First-principles data

At the DFT (PBEsol) level, Sn2Mn6YSi2Ge2 in P6/mmm (remark: doubtful: it includes the strain energy of another functional's geometry) shows an excess enthalpy over a mechanical mixture of P6/mmm YMn6Sn4Ge2 and P6/mmm YMn6Si4Ge2 of 63.31 meV per atom.